r²SCAN+rVV10 run on HfSrGe2O6 (F-43m) finished: volume per atom = 12 Å³ per atom